Q: What does BEEF-vdW on rescaled rev-vdW-DF2 geometries give for a layer of atomic O on the ferromagnetic Co(0001) surface (4.2 O atoms/nm²) (remark: the same calculation in rev-vdW-DF2 missed its lab check on pure metals)?
A: The mean adsorption energy per O atom (O taken from gaseous H2O minus H2, negative if exothermic) is -0.12 eV.

Task: estimate the BEEF-vdW on rescaled rev-vdW-DF2 geometries result for a layer of atomic O on the ferromagnetic Ni(111) surface (4.2 O/nm²) (remark: the same calculation in rev-vdW-DF2 missed its lab check on pure metals).
Answer: mean adsorption energy per O atom (O taken from gaseous H2O minus H2, negative if exothermic) 0.17 eV

Q: What does r2SCAN+rVV10 on rescaled rev-vdW-DF2 geometries give for a layer of atomic O on the Ru(0001) surface (15.7 O atoms/nm²) (remark: the same calculation in rev-vdW-DF2 missed its lab check on pure metals)?
A: The mean adsorption energy per O atom (O taken from gaseous H2O minus H2, negative if exothermic) is 0.02 eV.